Computed values

AlGa$_{2}$InO$_{6}$ (R3), neutral missing In atom, 40 atoms per supercell | DFT (PBE) | total magnetization of the cell: 2.999 μ_B | largest atomic spin magnetic moment: 0.423 μ_B
ordered Ta$_{0.5}$Nb$_{0.5}$Te$_{4}$ (P422) | DFT (PBE) | compression modulus: 33 GPa
MgSb2O6 (P42/mnm) | DFT (r2SCAN) | cell length a: 4.667 Å | c lattice constant: 9.265 Å | mass density: 5.987 g cm⁻³ | mean nearest-neighbor separation: 1.991 Å | separation of the closest pair of atoms: 1.980 Å [measured: a = 4.68, c = 9.21 Å (bystromite, natural mineral), density 5.99 g/cm³ (byströmite, calculated from X-ray cell)]
CuSr$_{2}$O$_{4}$ (I4/mmm), (001)-oriented surface, slab thickness = 6.0 Å | DFT (PBE) (remark: doubtful) | density of states within about 0.2 eV of the Fermi energy: 0.363 states/eV per atom
YSc3InN5 (I4mm), Ge substituting for N (next to 2 Sc and 4 Y), 1 in 25 | DFT (r2SCAN) (remark: doubtful: it includes the strain energy of another functional's geometry) | substitution energy E$_{sub}$: 7.64 eV
Ga (Cmce), (100)-oriented surface, slab thickness = 6.8 Å | BLYP | WF: 4.03 eV [measured: Ga (Cmce): work function 4.35 eV (polycrystal, 273 K, photoemission)]
TiHf$_{2}$C$_{3}$ (Immm), (010)-oriented surface, slab thickness = 6.8 Å | DFT (PBEsol) | density of states within about 0.2 eV of the Fermi energy: 0.169 states/eV per atom
VTiHf$_{2}$O$_{8}$ (P$\bar{1}$) | DFT (PBEsol) | mass density: 7.227 g cm⁻³ | mean nearest-neighbor separation: 1.950 Å | cell length a: 4.708 Å | lattice parameter b: 5.560 Å | c lattice constant: 5.580 Å | mean separation ⟨d⟩ between titanium and its 6 closest neighbors: 1.971 Å